We ran HSE06 hybrid DFT on the (001) surface plane of yttrium aluminium monoclinic (Y<sub>4</sub>Al<sub>2</sub>O<sub>9</sub>) in No. 14 (outermost layer a half-occupied layer of O, subsurface O, Y, Y, O, O, Al, AlO<sub>3</sub>, Y, Y, O, O, O, O, Y, Y, AlO<sub>3</sub>, Al, O, O, Y, Y, O and 2 O, from the bulk band edges) and found that its conduction band minimum below the vacuum level is 0.88 eV. We ran HSE06 hybrid DFT on the (110) surface plane of Ca<sub>2</sub>Mn<sub>3</sub>O<sub>8</sub> in No. 12 (outermost layer O, subsurface O and Ca, from the bulk band edges) and found that its conduction band minimum below the vacuum level is 3.39 eV. We ran HSE06 hybrid DFT on the (100) surface plane of cesium tetrabromomanganate (Cs<sub>2</sub>MnBr<sub>4</sub>) in No. 62 (outermost layer Cs, subsurface 2 Br, Br, Mn and Cs, from the bulk band edges) and found that its conduction band minimum below the vacuum level is 1.77 eV. We ran r²SCAN+rVV10 on the (0001) surface of SrMg2As2 in P-3m1 (ending in Mg over As, from the bulk band edges) and found that its conduction band minimum below the vacuum level is 2.30 eV. We ran HSE06 hybrid DFT on the (40-1) surface plane of magnesium metaborate (MgB<sub>2</sub>O<sub>4</sub>) in No. 15 (outermost layer O, subsurface BO, from the bulk band edges) and found that its conduction band minimum below the vacuum level is -0.09 eV. When the (110) surface plane of Sr<sub>3</sub>W<sub>2</sub>O<sub>9</sub> in No. 15 (outermost layer a half-occupied layer of O, subsurface O, W, SrO, a half-occupied layer of O and SrO, from the bulk band edges) is calculated with HSE06 hybrid DFT, the conduction band minimum below the vacuum level is 3.12 eV. When the (11-20) surface plane of cadmium carbodiimide (CdCN<sub>2</sub>) in No. 166 (outermost layer CdCN<sub>2</sub>, subsurface CdCN<sub>2</sub>, from the bulk band edges) is calculated with HSE06 hybrid DFT, the conduction band minimum below the vacuum level is 1.90 eV. When the (102) surface plane of In<sub>2</sub>Sn<sub>3</sub>S<sub>7</sub> in No. 11 (outermost layer S, subsurface S and InSnS<sub>2</sub>, from the bulk band edges) is calculated with HSE06 hybrid DFT, the conduction band minimum below the vacuum level is 4.46 eV. We ran r2SCAN meta-GGA on the (10-1) surface of KZn(BH4)Cl2 in P21/m (ending in Cl over H and ZnBH2, from the bulk band edges) and found that its conduction band minimum below the vacuum level is 2.72 eV. When the (101) surface plane of BaMg<sub>2</sub>P<sub>2</sub> in No. 139 (outermost layer P, subsurface Mg, from the bulk band edges) is calculated with r2SCAN meta-GGA, the conduction band minimum below the vacuum level is 3.96 eV. We ran r²SCAN+rVV10 on the (10-17) surface of SiAsSe3 in R-3 (ending in Se over Se (out of SiSe), Si (out of SiSe), Se, As and Se, from the bulk band edges) and found that its conduction band minimum below the vacuum level is 4.08 eV. When the (2 1 1) facet of quadruple perovskite ErCu3Fe4O12 (outermost layer ErFeO2 (out of ErCuFe2O2), subsurface O and O, from the bulk band edges) is calculated with r²SCAN+U (remark: 4f levels left out), the conduction band minimum below the vacuum level is 5.13 eV. We ran r²SCAN+U on the (001) surface plane of Cu<sub>2</sub>NiSiO<sub>5</sub> in No. 12 (outermost layer Cu, subsurface 2 O, from the bulk band edges) and found that its conduction band minimum below the vacuum level is 4.61 eV. We ran HSE06 hybrid DFT on the (100) surface plane of CuAu-ordered Ga<sub>2</sub>SbAs in No. 115 (outermost layer GaSb, subsurface GaAs, from the bulk band edges) and found that its conduction band minimum below the vacuum level is 4.29 eV. We ran HSE06 hybrid DFT on the (11-20) surface plane of TiTa<sub>3</sub>O<sub>6</sub> in No. 148 (outermost layer O, subsurface O (out of TaO<sub>2</sub>), TaO (out of TaO<sub>2</sub>) and TaO, from the bulk band edges) and found that its conduction band minimum below the vacuum level is 4.21 eV. We ran HSE06 hybrid DFT on the (001) surface of CH3NH3AsO2·H2O in P21 (ending in H (out of 3 H) over O, from the bulk band edges) and found that its conduction band minimum below the vacuum level is 0.78 eV.